{"compound": "Ti2CSi MAX phase", "system": "neutral C self-interstitial (C_i), 32-atom cell, from the pure elements", "method": "r²SCAN+D3(BJ)-ATM", "formation energy [eV]": 0.65}
{"compound": "FeCu2Al4", "space_group": "I4/mmm, tetragonal", "method": "HSE06", "density of states N(E) averaged over approximately EF ± 0.4 eV [states/eV per atom]": 0.345}
{"compound": "Pt4Ni3", "space_group": "R3, rhombohedral", "method": "r²SCAN+rVV10", "density of states N(E) averaged over approximately EF ± 0.4 eV [states/eV per atom]": 1.019, "spin polarisation near the Fermi level [%]": -52.00, "largest on-site spin moment [Bohr magnetons]": 0.991}
{"compound": "CoIrSb2P2", "space_group": "Pc, monoclinic", "method": "HSE06", "average distance between Ir and its 7 nearest neighbours [Å]": 2.512, "average distance between Co and its 7 nearest neighbours [Å]": 2.454}
{"compound": "heazlewoodite-type Ni3Se2", "system": "(10-10) surface, 8.6 Å film", "method": "MS1", "remark": "doubtful: it includes the strain energy of another functional's geometry", "surface energy [J/m^2]": 0.91}
{"compound": "Ir3Co", "space_group": "Pmmm", "system": "Ru substituting for Co, 25% Ru", "method": "r²SCAN", "density of states N(E) averaged over approximately EF ± 0.4 eV [states/eV per atom]": 0.939, "spin polarisation near the Fermi level [%]": -6.17, "M_tot per cell [Bohr magnetons]": 6.273, "largest on-site spin moment [Bohr magnetons]": 1.912}
{"compound": "Fe2Rh6B", "space_group": "Fm-3m, cubic", "method": "PET-OMat-S (machine-learned potential)", "frequency of the lowest Γ-point optical mode (negative values denote imaginary frequencies) [cm^-1]": 58.28}
{"compound": "Hf3GaC2", "space_group": "P6_3/mmc, hexagonal", "system": "neutral N interstitial (N_i), 36-atom cell", "method": "r²SCAN", "maximum atomic displacement in the host lattice [Å]": 0.208}